Within r²SCAN molecular dynamics, a primary knock-on aluminum atom in Al<sub>2</sub>O<sub>3</sub> (corundum, CN = 6 (O), 190 atoms, 0 K, PKA direction [0.57 0.43 -1 -0.31], 3° off a PKA-to-ligand vector, impact parameter b = 0.1 Å to O 1.9 Å ahead) (remark: this method missed its lab check in oxides; from the kinematics of one head-on collision with a free atom) is found to have a minimum xenon ion kinetic energy to reach the recoil threshold for any stable defect of 66.1 eV and a threshold electron energy for any lasting knock-on damage of 344 keV.
Within RPBE//rev-vdW-DF2, AlH3(N(CH3)3) adsorbed on Al/Ni-terminated NiAl(110) precovered with 1.2 acac per nm² (1.64 nm² cell, acac: acetylacetonate) (remark: the same calculation in rev-vdW-DF2 missed its lab check on clean surfaces) is found to have a surface binding energy of the adsorbate, E<sub>b</sub> (negative if bound) of -0.91 eV.
Within r²SCAN, a Zn atom (bonded to 4 O; 1.98 Å from the defect) at an O vacancy (charge +2; the missing O was bonded to 1 Ga and 2 Zn; nearest metals Zn at 2.0 Å, Ga at 2.0 Å, Zn at 2.5 Å, Zn at 3.2 Å and Ga at 3.2 Å) in non-crystalline Ga-Zn oxide of metal composition Ga:Zn = 1:5 (remark: such values missed their lab check; a learned potential made the glass) is found to have a C_Q(⁶⁷Zn) of 21.9 MHz and an EFG asymmetry parameter η of 0.66.
Within r²SCAN+rVV10, single Ca atom on freestanding pristine monolayer InSe (remark: this method missed its lab check) is found to have a maximum binding energy over all sites, relative to the free atom (positive = bound) of 2.94 eV and an adsorption energy at the most stable site relative to bulk Ca, negative if more stable than the bulk of -0.70 eV.
gaseous AlBr2 (name: aluminium dibromide) was studied in PBE0-D3(BJ)//ωB97X-D3(BJ) (remark: not checked against measurements), where its ionisation energy (vertical) equals 8.57 eV, its vertical electron affinity equals 1.84 eV, its EA_adiab equals 2.38 eV and its first VDE of the corresponding monoanion equals 2.88 eV.
The reaction MoCp2H2 → MoH(C5H5)2* + H* (MoCp2H2 = bis(cyclopentadienyl)dihydridomolybdenum) at a full inhibitor layer of butanethiol (bound by BuSH → C4H9S* + ½ H2; 5.9 per nm²) on bare Mo(110) surface (in-plane cell area 1.54 nm²) was studied in optB88-vdW//r²SCAN+rVV10 (remark: not checked against measurements; the inhibitors move aside, over an unknown barrier; the top may be a constrained point on the way into the layer), where its transition-state energy relative to the separated reactants equals 3.38 eV and its shift of the transition-state energy by the inhibitor, inhibited less uninhibited surface, each at its best site equals 6.13 eV.
Within r²SCAN+rVV10, SO<sub>2</sub> precursor or reactant on an unpassivated monoclinic HfO<sub>2</sub>(-111) surface (intact molecule, surface coverage 0.76 nm^-2) is found to have a substrate deformation energy E<sub>def</sub>,sub of 1.96 eV, an adsorbate deformation energy of 0.52 eV, an adsorbate-slab interaction energy, excluding deformation energies of -4.95 eV, a nonlocal dispersion contribution to the adsorption energy of -0.32 eV, a ΔZPVE upon adsorption of 0.08 eV and a highest normal-mode wavenumber of the adsorbate in the harmonic approximation of 986 cm^-1.
Within CCSD(T)//PBE0-D3(BJ), the gas-phase reaction Sb(OiPr)3 + NH3 → Sb(NH2)(OiPr)2 + iPrOH (remark: not checked against measurements; the barrier from the reactants' complex may be much higher) is found to have an enthalpy of activation at 298 K (one step, relative to separated reactants) of 60.8 kJ/mol.
the gas-phase reaction BiH2(NHMe) → BiH3 + HN=CH2 was studied in PBE0-D3(BJ), where its imaginary frequency of the transition state (absolute value) equals 870 cm^-1, its d(C-H) of the breaking bond in the transition state equals 2.060 angstrom, its d(Bi-N) of the breaking bond in the transition state equals 2.291 angstrom and its r‡(Bi···H), forming equals 2.205 angstrom.
the gas-phase reaction YCp2(SMe) → YCp2 + SMe was studied in PBE0-D3(BJ) (remark: not checked against measurements), where its bond dissociation enthalpy, ΔH_298 equals 374.5 kJ/mol and its reaction entropy at 298 K and 1 bar equals 165 J/(mol K).
rutile TiO2 with 1 Al for Ti and 1 Ta for Ti in 8 formula units (lowest arrangement found, (001) film at -2% biaxial strain, space group Cm, the ideal rutile cell's axes a ≤ b, single domain at 0 K and fixed strain) was studied in LDA (remark: the same calculation in r2SCAN+rVV10 missed its lab check; the cell is polar, so this may be a frozen ferroelectric's response; undoped rutile TiO2 comes out much too soft), where its isotropic average of the static dielectric tensor equals 109, its out-of-plane static dielectric constant equals 84.7, its static relative permittivity along the a axis equals 122, its static relative permittivity along the b axis equals 122 and its static k value in the c direction equals 84.7.
the reaction TaCl<sub>4</sub>(OH)(g) + e⁻ → TaCl<sub>4</sub>⁺(g) + OH(g) + 2e⁻ was studied in PBE0-D3(BJ)//ωB97X-D3(BJ) (remark: not checked against measurements), where its thermochemical onset at 0 K equals 11.40 eV.
Within PBEsol on HSE06 geometries, B on Ga's site next to a vacancy of Ga in wurtzite GaN in P63mc (charge -2, spin 1/2, about C1 symmetry, nucleus: Ga with 4 N at 1.93 to 1.99 Å, 4.36 Å from the atom with the most spin) (remark: the isotropic part lacks core polarization) is found to have a ⁶⁹Ga isotropic hyperfine coupling of 32.9 MHz and a b(⁶⁹Ga) (axial hf term, A∥ = a + 2b) of 6.69 MHz.
Within ωB97X-D3(BJ), the reactant complex of the gas-phase addition MoOCl4 + BH3 → MoH(BH2O)Cl4 (singlet) is found to have a distance between the B and H atoms whose bond is broken in the reaction of 1.32 angstrom, a Mayer bond order of the B–H bond broken in the reaction of 0.46, a Mo-H internuclear distance for the bond formed in going from reactants to products of 1.81 angstrom, a Mayer bond order of the Mo–H bond formed in the reaction of 0.46, a B-O internuclear distance for the bond formed in going from reactants to products of 2.98 angstrom and a Mayer bond order of the B–O bond formed in the reaction of 0.00.
Within harmonic transition-state theory on optB88-vdW//rev-vdW-DF2, Mo(NH<sub>3</sub>)F<sub>4</sub>* → MoF<sub>4</sub>* + NH<sub>3</sub>* on the Mo/N-terminated β-Mo<sub>2</sub>N(001) surface (remark: the same calculation in rev-vdW-DF2 missed its lab check on barriers; the barrier may be too low, as DFT didn't follow the whole path) is found to have a decadic logarithm of the forward rate coefficient in s⁻¹ at 200 °C of 2.1, a decadic logarithm of the forward rate coefficient in s⁻¹ at 300 °C of 3.9 and a decadic logarithm of the forward rate coefficient in s⁻¹ at 400 °C of 5.1.
Within CCSD(T)//ωB97X-D3(BJ), gaseous POI2 (name: diiodooxophosphorus) (remark: not checked against measurements) is found to have an ionisation energy (vertical) of 8.79 eV, an IP_ad of 8.15 eV, a vertical electron affinity of 2.94 eV, an EA_adiab of 3.78 eV and a first VDE of the corresponding monoanion of 4.01 eV.
δ-Ni<sub>3</sub>Sb (with lattice parameters ordered a < b) was studied in r²SCAN (remark: not checked against measurements), where its electron-phonon coupling strength λ equals 0.227, its transport electron-phonon coupling constant λ<sub>tr</sub> along a equals 0.267, its λ<sub>tr</sub> (∥ b) equals 0.243, its λ<sub>tr</sub> along the c axis equals 0.258 and its logarithmic mean phonon energy, ω<sub>log</sub> equals 16.3 meV.
an interstitial Sr impurity in hydrogenated silicon carbonitride dielectric (amorphous SiCN:H, [H] = 39 at.%) (E<sub>F</sub> = E<sub>CBM</sub> − E<sub>g</sub>/2) was studied in DD-PBE0 on r²SCAN geometries (remark: not checked against measurements; the glass is a bond-switching model; no lower charge was tried), where its ground-state charge state equals 0.00 e.
Within r²SCAN with semicore states, an O atom (bonded to 2 In and 2 Zn at 1.95 to 2.49 Å) in non-crystalline In-Zn oxide of metal composition In:Zn = 1:1 (no defects, quench #4) (remark: such values missed their lab check; a learned potential made the glass) is found to have a C_Q (e²qQ/h) of ¹⁷O of -2.98 MHz.
Within transition-state theory on optB88-vdW//r²SCAN+rVV10, bis(ethylcyclopentadienyl)ruthenium adsorbed on a full inhibitor layer of pyridine (bound by pyridine → C5H4N* + ½ H2; 4.7 per nm²), less one molecule per cell, on bare Cu(111) (1.48 nm² cell, gas at 10 Pa) (remark: not checked against measurements; with estimated vibrations) is found to have a log10 θ<sub>mol</sub>,eq (fractional, non-reactive) at 250 °C of -4.4.
AsH<sub>3</sub> adsorbed on the W(110)(2×1)-O surface with O in threefold hollows at 1/2 ML (intact molecule, surface coverage 0.88 nm^-2) was studied in rev-vdW-DF2 (remark: at best metastable, as a reacted form is lower in r2SCAN+rVV10), where its shortest bond from adsorbate As to surface W equals 2.65 angstrom.
Within transition-state theory with Eckart tunneling on CCSD(T)//ωB97X-D3(BJ), the bimolecular oxidative-addition reaction between Ru(CO)<sub>4</sub>(g) and H<sub>2</sub>O(g) producing RuH(OH)(CO)<sub>4</sub>(g) (remark: the same calculation in ωB97M-V missed its lab check on rates; may be far slower at low pressure; its basis overbinds saddles with such heavy atoms, so the barrier is probably too low) is found to have a log10 of the high-pressure-limit rate constant (cm³ molecule⁻¹ s⁻¹) at 100 °C of -24.4, a log10 of the high-pressure-limit rate constant (cm³ molecule⁻¹ s⁻¹) at 200 °C of -22.2, a log10 of the high-pressure-limit rate constant (cm³ molecule⁻¹ s⁻¹) at 300 °C of -20.6 and a log10 of the high-pressure-limit rate constant (cm³ molecule⁻¹ s⁻¹) at 400 °C of -19.4.
gaseous Mo(PhEt)(CO)2 (name: dicarbonyl(ethylbenzene)molybdenum) was studied in binary-encounter-Bethe (BEB) theory on Hartree-Fock orbitals with an ωB97M-V threshold (remark: not checked against measurements; Hartree-Fock's electronic state may differ from DFT's), where its electron-impact ionisation rate coefficient for Maxwellian electrons at kT = 2 eV equals 2e-15 m³/s, its electron-impact ionisation rate coefficient for Maxwellian electrons at kT = 3 eV equals 1e-14 m³/s, its electron-impact ionisation rate coefficient for Maxwellian electrons at kT = 5 eV equals 4.8e-14 m³/s and its electron-impact ionisation rate coefficient for Maxwellian electrons at kT = 10 eV equals 2.1e-13 m³/s.
the gas-phase dissociative ionization e⁻ + GaH3(NCMe) → GaH3 + MeCN⁺ + 2 e⁻ (NCMe: acetonitrile) was studied in PBE0-D3(BJ)//ωB97X-D3(BJ) (remark: not checked against measurements), where its thermochemical onset at 0 K equals 12.39 eV.
gaseous Hf(NMe2)4 (name: tetrakis(dimethylamido)hafnium (TDMAH)) was studied in ωB97M-V//ωB97X-D3(BJ) (remark: not checked against measurements), where its ionisation energy (vertical) equals 7.58 eV and its IP_ad equals 6.95 eV.
Within RPBE on rescaled r²SCAN geometries, a substrate-free layer, 1.05 nm thick, parallel to the (110) plane of RhAl in Pm-3m (5-atomic-layer slab, ordered O adsorption on the top side at a coverage of 8 × 10¹⁴ atoms/cm²) is found to have a Fermi-level DOS normalized per conductor atom of 0.380 states/(eV atom).
Cr on La's site in hexagonal La2O3 in P-3m1 (in its lowest form at each charge) was studied in HSE06 (remark: the supercell may bias an open shell's anisotropy; not checked against measurements), where its lowest eigenvalue of the elastic dipole tensor in charge state +1, with the Fermi level at the VBM (positive for lattice expansion) equals -7.3 eV, its P<sub>2</sub> (principal elastic dipole components ordered P<sub>1</sub> ≤ P<sub>2</sub> ≤ P<sub>3</sub>, positive = expansive), q = +1, E<sub>F</sub> = E<sub>VBM</sub> equals -7.1 eV and its P<sub>1</sub> in the +1 charge state for E<sub>F</sub> = E<sub>v</sub> (elastic dipole principal values ordered P<sub>1</sub> ≥ P<sub>2</sub> ≥ P<sub>3</sub>, positive for dilatation of the crystal) equals 3.8 eV.
Within LAK on r²SCAN geometries, an O atom (bonded to 4 In; to 3 In without the defect; 3.34 Å from the defect) at interstitial H (charge -1; as H on metal; nearest metals In at 1.8 Å, In at 1.9 Å, Zn at 2.9 Å, In at 3.0 Å and Zn at 3.4 Å) in non-crystalline In-Zn oxide of metal composition In:Zn = 2:1 (remark: such values missed their lab check; a learned potential made the glass; usually not the lowest form at this charge) is found to have a C_Q (e²qQ/h) of ¹⁷O of 2.00 MHz.
Within HSE06, an interstitial O<sub>2</sub> molecule in a-InGaO with In:Ga = 1:1 (at a site beside a void where it rests at charge 0 as a triplet O2 molecule, with O bonded to In at 2.43 Å, and O bonded to In at 2.42 Å) (remark: a learned potential made the glass; not checked against measurements, and a related check on crystals missed; one site in one model) is found to have a (2-/0) CTL below the CBM of 0.54 eV, a (1-/0) CTL below the CBM of 0.92 eV and a (2-/1-) CTL below the CBM of 0.16 eV.
Within HSE06, gallium at the silicon position (GaSi) in alpha-quartz SiO<sub>2</sub> in P3<sub>2</sub>21 (charge 0, spin 1/2, about C1 symmetry, nucleus: Si with 4 O at 1.60 to 1.63 Å, 3.53 Å from the atom with the most spin) (remark: HSE06, which gave the structure, may spread the hole too far) is found to have a local spin population from Voronoi analysis of 0.000 electrons and an integrated p spin density inside the atomic PAW sphere of -0.001 electrons.
A Si atom (bonded to 2 H and 2 N) of gaseous bis(tert-butylamino)silane (SiH2(NHtBu)2) (isolated molecule) was studied in r²SCAN ΔSCF on r²SCAN+rVV10 geometries, where its Si 2p3/2 BE (vs. E<sub>vac</sub>, one-point calibration to experiment) equals 106.27 eV, its Si 2p3/2 core-level shift with respect to Si bound to 4 H atoms in gaseous SiH<sub>4</sub> equals -0.83 eV, its Si 2p3/2 binding-energy shift excluding final-state relaxation, relative to Si coordinated to 4 H in gaseous SiH<sub>4</sub> equals -0.30 eV and its final-state effect on the Si 2p3/2 core-electron binding energy shift from Si bonded to 4 H in gaseous SiH<sub>4</sub> equals -0.53 eV.
Within PBEsol on rescaled r²SCAN geometries, a substrate-free layer, 1.84 nm thick, parallel to the (010) plane of NiSi in Pnma (11 monolayers, 300 K, transport along [001]) (remark: not checked against measurements) is found to have a G<sub>ball</sub>/W of 10.9 G₀/nm, a Sharvin conductance per unit cross section G<sub>Sh</sub>/A of 0.462 ×10¹⁵ S/m², a Sharvin conductance per unit area relative to the bulk value of 0.903 and a σ/σ<sub>bulk</sub> in the constant relaxation time approximation with τ = τ<sub>bulk</sub> of 0.635.